Computed values

compound & case & functional & remark & result \\
\hline
I41/amd TiO$_{2}$ (anatase) as a freestanding (101) slab 6 cation layers thick & 2×1 cell, bare, doped with 2 Ga for Ti and 1 O vacancy per 39 Å² cell, dopants in the second cation layer & LDA on r2SCAN+rVV10 geometries & the same calculation in r2SCAN+rVV10 missed its lab check & Ga segregation energy from the middle of the slab, negative values favourable -0.005 eV per Ga \\
amorphous In-Ga oxide (In:Ga = 1:5) & Ga atom (bonded to 4 O; 3.77 Å from the defect) at interstitial H (charge +1; as a hydroxyl; nearest metals Ga at 2.3 Å, Ga at 2.5 Å, In at 2.5 Å, Ga at 2.6 Å and Ga at 3.0 Å) & r²SCAN & not checked against measurements; a learned potential made the glass; without the cell's charged background, about 0.2 eV higher per unit of positive charge; with the core hole its sign may differ & initial-state gallium 1s core-electron binding energy minus its mean value in the film without defects 0.11 eV; ΔE$_{B}$(Ga 1s, initial state) with respect to the same site in the defect-free cell -0.05 eV \\
P-4m2 phase of Si$_{3}$Ge with tellurium substituted for 1.04% of its silicon atoms (3.8×10²⁰ dopants per cm³) & ordered alloy, periodic array of neutral dopants, site beside 2 Si and 2 Ge, at the undoped r2SCAN lattice, site symmetry mm2 & r²SCAN & not checked against measurements; another form is close in energy, and other methods may prefer it & difference in Fermi level depth in the conduction band (with SOC minus without, undoped host, rigid bands, equal electron count) 0.000 eV \\
(10$\bar{1}$0) face of α-quartz SiO$_{2}$ carrying 7.6 vicinal silanol groups per nm² & etch step (*O)3Si(OH) + HF(g) + NH3(g) → (*O)3SiF + H2O(g) + NH3(g) (HF replacing OH, with NH3 as the proton's relay), 1.31 nm² cell & HSE06-D3(BJ)//r2SCAN+rVV10 with a ωB97M-V cluster correction & not checked against measurements & ΔE (separated reactants → separated products) 0.05 eV; reaction energy from separated reactants to adsorbed products -1.13 eV; energy required to desorb both gaseous products 1.18 eV \\
a-In-Zn-O (cation ratio In:Zn = 2:1) & O atom (bonded to 3 In and 1 Zn; 3.67 Å from the defect) at interstitial H (charge +1; as a hydroxyl; nearest metals Zn at 2.4 Å, In at 2.8 Å, In at 2.8 Å, In at 2.9 Å and In at 3.2 Å) & LAK on r2SCAN geometries & such values missed their lab check; a learned potential made the glass & C_Q (e²qQ/h) of ¹⁷O 2.12 MHz \\
gas-phase addition Mo((CH3)3CN)2Cl2 + HI → Mo((CH3)3CNH)((CH3)3CN)Cl2I & - & transition-state theory with Eckart tunneling on PW6B95-D3(BJ)//ωB97X-D3(BJ) & not checked against measurements; may be far slower at low pressure & log10 of the high-pressure-limit rate constant (cm³ molecule⁻¹ s⁻¹) at 100 °C -14.8; log10 of the high-pressure-limit rate constant (cm³ molecule⁻¹ s⁻¹) at 200 °C -14.6; log10 of the high-pressure-limit rate constant (cm³ molecule⁻¹ s⁻¹) at 300 °C -14.4; log10 of the high-pressure-limit rate constant (cm³ molecule⁻¹ s⁻¹) at 400 °C -14.3 \\
a-In-Zn-O (cation ratio In:Zn = 1:5) & Zn atom (bonded to 4 O; 2.91 Å from the defect) at interstitial H (charge -1; as H on metal; nearest metals In at 1.8 Å, Zn at 2.7 Å, In at 2.8 Å, Zn at 2.9 Å and Zn at 2.9 Å) & r²SCAN & such values missed their lab check; a learned potential made the glass; usually not the lowest form at this charge; includes a lasting rearrangement of the glass & QCC C_Q for Zn-67 7.3 MHz; electric field gradient asymmetry parameter 0.41 \\
β-Si$_{3}$N$_{4}$(0001) (6.0 NH$_{2}$/nm², 6.0 NH/nm²) & Cl atom (in a molecule with no bond to the surface; bonded to Cl; accepting an H bond from N) of intact adsorbed Cl2, coverage 0.67 per nm² & PBEsol ΔSCF on r2SCAN+rVV10 geometries & its lab check passed, but had no case like this; less sure, as electrons probably drifted into a level that the hole pulls down; a charge-transfer final state, so the main line may lie higher & binding energy E$_{b}$ of the chlorine 2p3/2 level with respect to the vacuum level of the surface without adsorbates (calibrated to one measured line) 203.49 eV \\